Task: estimate the r²SCAN result for La3Ni2B2N3 (I4/mmm).
Answer: Re ε_r at 633 nm wavelength 7.2 and imaginary part of the dielectric function at 633 nm 6.3